Simulation summary

## NbRu(101) (P4/mmm) on top of CeO<sub>2</sub>(110) (Fm-3m)
r²SCAN+rVV10 with HSE06 band edges results
remark: this method failed a lab check: a barrier's change between two metals on one substrate
φ<sub>Bn</sub>: 0.692 eV
φ<sub>Bp</sub>: 2.79 eV